Within MS2, a neutral P vacancy in Cs2Al2P2O9 in P-1 (45-atom cell) is found to have a total magnetization of the cell of 1 μB and a largest single-site spin moment (m_max) of 0.577 μB. monoclinic OsSbTe in P2_1/c was studied in HSE06 hybrid DFT, where its calculated minimum direct band gap equals 1.797 eV. monoclinic Mg2O7Zn5 in C2/m was studied in HSE06 hybrid DFT, where its calculated largest spacing between adjacent energy levels near the Fermi level equals 3.364 eV and its calculated energy gap between occupied and unoccupied states equals 3.364 eV. Within HSE06 hybrid DFT, the (0 1 0) facet of orthorhombic TlI3 (thallium triiodide) in Pnma (12.4-Å-thick slab) is found to have an ionisation energy of 6.64 eV. tetragonal CsCuNa2S2 in I4/mmm was studied in GGA-PBEsol (remark: doubtful: the cell is unstable against strain in DFT), where its elastic tensor component C11 equals 41.48 GPa, its elastic tensor component C12 equals 10.07 GPa, its elastic tensor component C13 equals 22.31 GPa, its elastic tensor component C33 equals 42.62 GPa and its elastic tensor component C44 equals -3.90 GPa. Within GGA-PBEsol, S substituting for O (next to 2 Ir and 1 Mg) in MgIrO4 in Pnc2 (1 in 16) is found to have a DOS within ~0.4 eV of E_F of 0.645 states/eV per atom. Within HSE06 hybrid DFT, a Pt_Hf[0] center in rhombohedral Hf2PtV3 in R-3m (24-atom simulation cell, with respect to the elemental phases) (remark: doubtful: it includes the strain energy of another functional's geometry) is found to have a defect formation energy of 0.48 eV. The (0 0 1) facet of orthorhombic B3IrNb in Cmcm (9.5-Å-thick slab) was studied in r2SCAN meta-GGA, where its mean nearest-neighbour (NN) spacing equals 2.003 Å, its film thickness t from the outermost nuclear positions equals 8.098 Å and its minimum atomic pair distance r_min equals 1.739 Å. The (1 0 0) facet of triclinic Pd13Rh2 in P-1 (9.0-Å-thick slab) was studied in HSE06 hybrid DFT, where its DOS within ~0.2 eV of E_F equals 0.508 states/eV per atom, its spin polarization near the Fermi level equals -65.64 % and its largest single-site spin moment (m_max) equals 1.712 μB. As substituting for Si in SrRh2SiGe in Cmme (1 in 6) was studied in GGA-PBEsol, where its substitutional energy equals 0.32 eV. Li substituting for Ti (12-fold site) in Ti5Se4 in I4/m (6.67% Li) was studied in GGA-PBEsol, where its DOS within ~0.4 eV of E_F equals 0.710 states/eV per atom. Within HSE06 hybrid DFT, the (1 0 0) facet of monoclinic BaMoO4 (barium molybdate) in P2_1/m (13.8-Å-thick slab) is found to have a mean nearest-neighbour (NN) spacing of 1.902 Å, a film thickness t from the outermost nuclear positions of 12.21 Å and a minimum atomic pair distance r_min of 1.729 Å.